Simulation summary

Formula, Space group, Theory, G [GPa], Young's modulus [GPa]
rhombohedral NiGeO₃, "R3̄, No. 148", DFT-r2SCAN, 105, 271